{"compound": "TiHf4NbC6", "space_group": "P3m1", "system": "V substituting for Hf (site 1 of 4), 1 in 16", "method": "PBEsol", "substitution energy E_sub [eV]": 1.58}